## wurtzite AlN (P63mc), B on Al's site next to Zr on Al's site, charge -1, spin 1, about Cs symmetry, nucleus: N with 4 Al at 1.87 to 1.91 Å, 3.74 Å from the atom with the most spin, mean of 2 alike
r2SCAN on HSE06 geometries results
remark: sensitive to the k-mesh
¹⁴N NQCC: 0.30 MHz
∫(ρ↑ − ρ↓) dV over the atom's Voronoi cell: 0.048 electrons